Relaxed structures from a DFT study of a free-standing (010) film of 4 cation layers cut from antipolar orthorhombic (Pbca) HfO2; indexed on a 10.0 × 5.2 × 5.0 Å cell, bare

They can include metastable forms, forms that only their symmetry keeps from distorting, and reference structures, such as a clean host or a free molecule. Many lattices were held, and may come from another functional. Learned potentials proposed many of the starting structures, and made any amorphous part.

A film (16 Hf and 32 O atoms), relaxed in r2SCAN+rVV10:
48
Lattice="5.0416 0 0 0 9.9764 0 0 0 24.2" pbc="T T F"
O 0.292 2.504 7.013
O 2.539 4.938 7.015
O 0.292 7.492 7.013
O 2.539 9.927 7.015
Hf 3.938 3.722 7.746
Hf 3.938 8.71 7.746
Hf 1.416 1.228 8.088
Hf 1.416 6.216 8.088
O 4.918 0.077 8.779
O 2.955 2.381 8.779
O 4.918 5.065 8.779
O 2.955 7.369 8.779
O 2.366 0.067 9.799
O 0.464 2.392 9.798
O 2.366 5.055 9.799
O 0.464 7.38 9.798
Hf 3.937 1.229 10.398
Hf 3.937 6.217 10.398
Hf 1.416 3.723 10.987
Hf 1.416 8.711 10.987
O 3.019 2.579 11.577
O 4.855 4.866 11.577
O 3.019 7.568 11.577
O 4.855 9.855 11.577
O 0.498 2.579 12.623
O 2.334 4.866 12.623
O 0.498 7.568 12.623
O 2.334 9.854 12.623
Hf 3.937 3.723 13.213
Hf 3.937 8.711 13.213
Hf 1.416 1.229 13.802
Hf 1.416 6.217 13.802
O 4.887 0.067 14.401
O 2.985 2.392 14.402
O 4.887 5.055 14.401
O 2.985 7.381 14.402
O 2.398 0.077 15.421
O 0.434 2.381 15.421
O 2.398 5.066 15.422
O 0.434 7.369 15.421
Hf 3.937 1.228 16.112
Hf 3.937 6.217 16.113
Hf 1.417 3.722 16.454
Hf 1.417 8.71 16.454
O 2.814 2.505 17.187
O 0.019 4.939 17.186
O 2.814 7.493 17.187
O 0.019 9.928 17.186
